According to evGW0@r2SCAN, ordered PbSnTe0.5Se1.5 [Cm, #8] has a computed Eg of 0.76 eV.